DFT results

Calculations on Ag2Au in Fm-3m, #225 with DFT (PBE) yield a volume of 21.9 Å³/atom.

With r2SCAN meta-GGA, we obtain for TiNbHf2O8 in I-42m, #121 a volume of 10.7 Å³/atom.